Compound; System; Functional; Remark; Result
a 4-layer stack of MoSe2 in AbA BcB CaC AbA stacking; sites lettered from the bottom, anions in capitals, in an applied vertical field D/ε0, positive upward, atoms held fixed, steps are vacuum above minus below, without the applied field's own drop; HSE06 on r²SCAN+rVV10 geometries; not checked against measurements; "electrostatic potential jump at a displacement field of -2 V/nm -4573.8 mV; electrostatic potential jump at a displacement field of 0 V/nm -143.0 mV; electrostatic potential jump at a displacement field of 2 V/nm 4287.2 mV"
4-layer stack of BN in Ab Bc Ab Bc stacking; registry given bottom first, anions in caps, applied E_z = D/ε0 with z pointing up, frozen ions, vacuum potential offset is upper side minus lower side, applied ramp subtracted; LDA; not checked against measurements; "electrostatic potential jump at a displacement field of -2 V/nm -1515.0 mV; electrostatic potential jump at a displacement field of -1 V/nm -681.9 mV; electrostatic potential jump at a displacement field of -0.4 V/nm -181.7 mV; electrostatic potential jump at a displacement field of 0 V/nm 151.6 mV; electrostatic potential jump at a displacement field of 0.4 V/nm 484.9 mV; electrostatic potential jump at a displacement field of 1 V/nm 985.1 mV"
CuInP2S6-type monolayer of CuInP2Se6 in its polar form; the polar form is taken with its dipole pointing up, in an applied vertical field D/ε0, positive upward, atoms held fixed, steps are vacuum above minus below, without the applied field's own drop; HSE06 on r²SCAN+rVV10 geometries; not checked against measurements; "electrostatic potential jump at a displacement field of -2 V/nm -715.9 mV; electrostatic potential jump at a displacement field of 0 V/nm 375.3 mV; electrostatic potential jump at a displacement field of 2 V/nm 1466.3 mV"
antiparallel bilayer HfSe2 with AbC AcB stacking; registry given bottom first, anions in caps, applied E_z = D/ε0 with z pointing up, frozen ions, vacuum potential offset is upper side minus lower side, applied ramp subtracted; HSE06 on r²SCAN+rVV10 geometries; not checked against measurements; "electrostatic potential jump at a displacement field of -2 V/nm -1983.8 mV; electrostatic potential jump at a displacement field of 0 V/nm 51.4 mV; electrostatic potential jump at a displacement field of 2 V/nm 2087.4 mV"
few-layer MoS2 (N = 3) with an AbA-BcB-CaC stacking pattern; registry given bottom first, anions in caps, applied E_z = D/ε0 with z pointing up, frozen ions, vacuum potential offset is upper side minus lower side, applied ramp subtracted; HSE06 on r²SCAN+rVV10 geometries; not checked against measurements; "electrostatic potential jump at a displacement field of -2 V/nm -3142.5 mV; electrostatic potential jump at a displacement field of 0 V/nm -101.0 mV; electrostatic potential jump at a displacement field of 2 V/nm 2940.2 mV"
an α-In2Se3-type monolayer of Ga2S3 in its polar form; the polar form is taken with its fourfold metal below and sixfold above, in an applied vertical field D/ε0, positive upward, atoms held fixed, steps are vacuum above minus below, without the applied field's own drop; LDA; not checked against measurements; "electrostatic potential jump at a displacement field of -2 V/nm -3010.6 mV; electrostatic potential jump at a displacement field of -1 V/nm -2263.0 mV; electrostatic potential jump at a displacement field of -0.4 V/nm -1814.4 mV; electrostatic potential jump at a displacement field of 0 V/nm -1515.0 mV; electrostatic potential jump at a displacement field of 0.4 V/nm -1215.6 mV; electrostatic potential jump at a displacement field of 1 V/nm -766.5 mV"
a 4-layer stack of WS2 in AbA BcB CaC AbA stacking; sites lettered from the bottom, anions in capitals, in an applied vertical field D/ε0, positive upward, atoms held fixed, steps are vacuum above minus below, without the applied field's own drop; rev-vdW-DF2; not checked against measurements; "electrostatic potential jump at a displacement field of -2 V/nm -4343.6 mV; electrostatic potential jump at a displacement field of -1 V/nm -2263.4 mV; electrostatic potential jump at a displacement field of -0.4 V/nm -1015.3 mV; electrostatic potential jump at a displacement field of 0 V/nm -183.2 mV; electrostatic potential jump at a displacement field of 0.4 V/nm 648.9 mV; electrostatic potential jump at a displacement field of 1 V/nm 1896.8 mV"
3-layer stack of InSe in AbbA CaaC AbbA stacking; registry given bottom first, anions in caps, applied E_z = D/ε0 with z pointing up, frozen ions, vacuum potential offset is upper side minus lower side, applied ramp subtracted; r²SCAN+rVV10; not checked against measurements; "electrostatic potential jump at a displacement field of -2 V/nm -4323.7 mV; electrostatic potential jump at a displacement field of -1 V/nm -2161.4 mV; electrostatic potential jump at a displacement field of -0.4 V/nm -864.5 mV; electrostatic potential jump at a displacement field of 0 V/nm 0.0 mV; electrostatic potential jump at a displacement field of 0.4 V/nm 864.5 mV; electrostatic potential jump at a displacement field of 1 V/nm 2161.5 mV"
parallel-stacked bilayer H-MoTe2 (AbA BcB); registry given bottom first, anions in caps, applied E_z = D/ε0 with z pointing up, frozen ions, vacuum potential offset is upper side minus lower side, applied ramp subtracted; rev-vdW-DF2; not checked against measurements; "electrostatic potential jump at a displacement field of -2 V/nm -2615.8 mV; electrostatic potential jump at a displacement field of -1 V/nm -1336.7 mV; electrostatic potential jump at a displacement field of -0.4 V/nm -569.8 mV; electrostatic potential jump at a displacement field of 0 V/nm -58.2 mV; electrostatic potential jump at a displacement field of 0.4 V/nm 453.1 mV; electrostatic potential jump at a displacement field of 1 V/nm 1220.2 mV"
AbbA BccB-stacked parallel GaS bilayer; registry given bottom first, anions in caps, applied E_z = D/ε0 with z pointing up, frozen ions, vacuum potential offset is upper side minus lower side, applied ramp subtracted; LDA; not checked against measurements; "electrostatic potential jump at a displacement field of -2 V/nm -2547.1 mV; electrostatic potential jump at a displacement field of -1 V/nm -1285.2 mV; electrostatic potential jump at a displacement field of -0.4 V/nm -528.2 mV; electrostatic potential jump at a displacement field of 0 V/nm -23.5 mV; electrostatic potential jump at a displacement field of 0.4 V/nm 481.2 mV; electrostatic potential jump at a displacement field of 1 V/nm 1238.3 mV"